Simulation summary

CH4-adsorbed α-quartz SiO2 (0001) surface, 9.7 geminal silanol groups/nm², associative (non-dissociative) adsorption at 0.70 nm⁻² by rev-vdW-DF2//r2SCAN+rVV10 (remark: the same calculation in r2SCAN+rVV10 missed its lab check) → adsorption energy (negative if bound) -0.11 eV
rutile TiO2 with 1 Te for Ti in 16 formula units, stress-free, space group Fmm2 by r2SCAN+rVV10 (remark: not checked against measurements; its symmetry isn't settled) → calculated band gap 1.30 eV
reaction TaCl* → Ta* + Cl* on N-terminated ε-TaN(10-11) by optB88-vdW//rev-vdW-DF2 (remark: this method puts whole depositions too far uphill) → reaction energy (each species adsorbed separately) 0.49 eV
W on Ga's site near the interface of amorphous SiO2 on amorphous InGaZnO4 (model 2), 2.5 Å into the amorphous InGaZnO4 from interface 1 by HISS (remark: one site in one model; shallow levels aren't counted; includes a wider rearrangement of the stack) → stable charge with the Fermi level at the VBM of amorphous InGaZnO4 3 e, stable charge with the Fermi level at the CBM of amorphous InGaZnO4 2 e
bare Si(100), with buckled dimers (p(2×2)), C atom (bonded to 3 H and N; C-N 1.48 Å; one of 5 alike) of intact adsorbed HfCp(NMe2)3, coverage 0.85 per nm² by PBEsol ΔSCF on r2SCAN+rVV10 geometries (remark: not checked against measurements; partly dissociated, with a bond stretched by over 18%) → core-level C 1s binding-energy shift (relative to C bonded to 3 H and N in gaseous HfCp(NMe2)3) 0.27 eV
gaseous SnH3(CF3), name: trihydrido(trifluoromethyl)tin by ωB97M-V//ωB97X-D3(BJ) → share of the extra electron's orbital in the relaxed anion that lies outside the free atoms' occupied shells 6 %, root-mean-square radius of the extra electron's orbital in the relaxed anion 2.1 Å
*MoF4 → *MoF3 + *F over Mo(110) by harmonic transition-state theory on rev-vdW-DF2 (remark: this method missed its lab check on barriers) → log10 of the forward rate constant in s⁻¹ (200 °C) 7.5, log10 of the forward rate constant in s⁻¹ (300 °C) 8.5, log10 of the forward rate constant in s⁻¹ (400 °C) 9.1, log10 of the backward rate constant in s⁻¹ (300 °C, per site at unit coverages) 7.4
loss of one H atom from adsorbed AlH(CH3)Br to the surface, forming Al(CH3)Br* and H*, on Al-terminated Al3Ta(110) by RPBE//rev-vdW-DF2 (remark: this method puts whole depositions too far uphill) → reaction energy (each species adsorbed separately) 0.61 eV
reduced-density amorphous InGaZnO4 (ρ = 5.53 g cm⁻³), Ga atom (bonded to 4 O; 3.85 Å from the defect) (the higher in coupling of 2 such) at interstitial H (charge -1; as a hydroxyl; nearest metals Ga at 2.4 Å, Ga at 2.5 Å, Zn at 2.5 Å, Zn at 2.7 Å and In at 2.9 Å) by DFT (r2SCAN) (remark: such values missed their lab check; a learned potential made the glass; metals trap two of the electrons, and in HSE06 such forms are almost never as stable as charge +1; includes a lasting rearrangement of the glass) → quadrupole coupling C_Q of ⁷¹Ga 13.9 MHz, field-gradient asymmetry η 0.81
EtCpH adsorbed on Al-terminated RuAl(100), EtCpH: 1-ethylcyclopentadiene by r2SCAN+rVV10//rev-vdW-DF2 (remark: the same calculation in rev-vdW-DF2 missed its lab check) → adsorption energy (negative if bound) -1.37 eV, formation energy (against CH4(g) and H2(g)) 6.65 eV
Cu2O(100) with 5.6 bridging OH per nm² (a model of copper's native oxide), reaction Ru(tmm)(CO)3 → Ru(tmm)(CO)2* + CO (Ru(tmm)(CO)3 = tricarbonyl(trimethylenemethane)ruthenium) at a full inhibitor layer of acetic acid (bound by AcOH + OH* → C2H3O2* + H2O; 5.6 per nm²), less one molecule per cell,, 1.43 nm² cell, gas at 10 Pa by transition-state theory on rev-vdW-DF2//r2SCAN+rVV10 (remark: not checked against measurements; with estimated vibrations) → log10 of the net rate per site in s⁻¹, ignoring competing reactions (150 °C) -26.2, log10 of the net rate per site in s⁻¹, ignoring competing reactions (250 °C) -21.4, log10 of the net rate per site in s⁻¹, ignoring competing reactions (350 °C) -18.2
β-silicon nitride, (C_Si + H_i) complex, M_tot = 1 μ_B at q = 0, M_tot = 0 μ_B at q = -1, metastable state at q = -1 by DD-r2SCAN (remark: one charge is never the lowest (negative U); it has rearranged away from the named sites; such values missed their lab check) → emission width at 0 K (electron capture at charge 0) 0.57 eV, emission width at 0 K (hole capture at charge -1) 0.92 eV
cubic InP (indium phosphide) (space group #216), (111)[11-2] shear superimposed on a constant hydrostatic tensile stress of 2 GPa, other stress components relaxed, stress and strain relative to the hydrostatic state by DFT (r2SCAN) → true shear stress (at 1.4% shear strain) 0.37 GPa, true shear stress (at 3.5% shear strain) 0.90 GPa, true shear stress (at 7% shear strain) 1.69 GPa, true shear stress (at 10.5% shear strain) 2.38 GPa, true shear stress (at 14% shear strain) 2.97 GPa, true shear stress (at 17.5% shear strain) 3.47 GPa
aqueous conversion of [SbCl4(H2O)]⁻ (distorted square pyramidal, singlet) to [SbCl4]⁻ (seesaw, singlet), stoichiometry completed with H₂O(l) by ωB97M-V/SMD//B3LYP-D4 with no outer waters (remark: not checked against measurements) → standard Gibbs energy change at 25 °C -10.6 kJ/mol
SiMe3(NHSiMe3) adsorbed on bare Ru(0001), coverage 0.99 per nm², intact by r2SCAN+rVV10 (remark: this method missed its lab check; at best metastable, as a reacted form is lower in r2SCAN+rVV10) → adsorption energy (negative if bound) -1.06 eV
TaN/o-Hf0.5Zr0.5O2/TaN stack in short circuit ((001)-oriented Pca2_1 film, Ta-terminated (111) electrodes), ordered alloy, 8 cation layers thick, TaN (NaCl structure) strained to the film's in-plane lattice, single-domain state, abrupt interfaces, polarization zero at cubic fluorite by PBEsol on r2SCAN+rVV10 geometries (remark: not checked against measurements; an electrode reconstructed) → out-of-plane electric field in the film (negative if it opposes the polarization) 3.2 MV/cm